At the ωB97X-D3(BJ) level, gaseous RuI2(CO)2⁺ (doublet, cation of: dicarbonyldiiodoruthenium) shows a stockholder (Hirshfeld) charge on Ru of 0.43 e, a Hirshfeld charge on each I atom of 0.16 e, a Hirshfeld charge per carbonyl ligand of 0.13 e, a Hirshfeld spin density on Ru of 0.22, an unpaired spin population on each iodine from Hirshfeld analysis of 0.40 and a spin population per CO ligand (Hirshfeld) of -0.01.

At the ωB97X-D3(BJ) level, gaseous Ru(allyl)Br(CO)⁺ (doublet, cation of: (allyl)bromo(carbonyl)ruthenium) shows a stockholder (Hirshfeld) charge on Ru of 0.58 e, a q$_{Hirshfeld}$(allyl) of 0.33 e, a stockholder (Hirshfeld) charge on Br of -0.04 e, a Hirshfeld (stockholder) charge of bound CO of 0.12 e, a Hirshfeld spin density on Ru of 0.82 and a Hirshfeld spin population on the allyl ligand of 0.02.

At the ωB97X-D3(BJ) level, gaseous Ru(Me-amd)(CO)2⁻ (singlet, anion of: dicarbonyl(N,N'-dimethylacetamidinato)ruthenium) shows a stockholder (Hirshfeld) charge on Ru of 0.09 e, a Hirshfeld charge on the N,N'-dimethylacetamidinato ligand of -0.41 e and a Hirshfeld charge per carbonyl ligand of -0.34 e.

At the ωB97X-D3(BJ) level, gaseous RuMeF3 (name: trifluoro(methyl)ruthenium) (remark: a ground state's spin is unsure) shows a stockholder (Hirshfeld) charge on Ru of 0.79 e, a charge on the methyl ligand from Hirshfeld population analysis of 0.01 e, a Hirshfeld q$_{min}$(F) of -0.27 e, a most positive Hirshfeld charge on a single F atom of -0.25 e, a Hirshfeld spin density on Ru of 1.61 and a Hirshfeld spin population ρ$_s$(CH₃) of -0.03.

According to ωB97X-D3(BJ), gaseous Ru(OMe)2⁺ (doublet, cation of: dimethoxoruthenium) (remark: a ground state's spin is unsure) has a stockholder (Hirshfeld) charge on Ru of 0.71 e, a net Hirshfeld charge per methoxo group of 0.14 e, a Hirshfeld spin density on Ru of 0.93 and a net Hirshfeld spin per methoxy fragment of 0.04.

According to ωB97X-D3(BJ), gaseous Ru(dmbd)(CO)2 (name: dicarbonyl(2,3-dimethylbutadiene)ruthenium) has a stockholder (Hirshfeld) charge on Ru of 0.30 e, a Hirshfeld charge on the 2,3-dimethylbutadiene ligand of -0.13 e and a Hirshfeld charge per carbonyl ligand of -0.09 e.

At the ωB97X-D3(BJ) level, gaseous RuBr(CO)3 (name: bromotricarbonylruthenium) shows a stockholder (Hirshfeld) charge on Ru of 0.30 e, a stockholder (Hirshfeld) charge on Br of -0.32 e, a least positive Hirshfeld partial charge among the CO ligands of -0.07 e, a highest Hirshfeld charge on any carbonyl ligand of 0.04 e, a Hirshfeld spin density on Ru of 0.98 and a Hirshfeld spin density on Br of 0.00.